First-principles data

Crystal  Symmetry  Case  Theory  Remark  Result
HfZrCN  P3m1, No. 156  -  SG4  -  DOS within ~0.4 eV of EF 0.233 states/eV per atom
Ge2Si5C  P3m1, No. 156  gallium-for-silicon substitution (site 3 of 5), 20% Ga  GGA-PBEsol  -  DOS within ~0.4 eV of EF 0.166 states/eV per atom
ZrWO4  I41/amd, No. 141  niobium-for-zirconium substitution, 1 in 4  GAM  -  DOS within ~0.4 eV of EF 0.870 states/eV per atom
ZrRuCoGa  F-43m, No. 216  -  r²SCAN  -  DOS within ~0.4 eV of EF 0.205 states/eV per atom
NbRhNi4  F-43m  Pd substituting for Rh, 1 in 4  BEEF-vdW  -  DOS within ~0.4 eV of EF 1.195 states/eV per atom
V5Mn6Ga  C2/m, No. 12  tantalum-for-vanadium substitution (site 2 of 3), 1 in 10  r2SCAN+rVV10  doubtful  DOS within ~0.4 eV of EF 0.561 states/eV per atom; near-EF spin polarization 4.71 %; total spin moment per cell 9.58 μ_B; maximum spin magnetic moment on a single atom 2.881 μ_B
HfPtPd2  P4/mmm, No. 123  -  HSE  doubtful: the average over energy may be far from the value at the Fermi level itself, and can even change the other way  DOS within ~0.4 eV of EF 0.178 states/eV per atom
Ti3TaC2N2  R-3m, No. 166  neutral hydrogen interstitial, 32-atom cell  GGA-PBEsol  -  DOS within ~0.4 eV of EF 0.345 states/eV per atom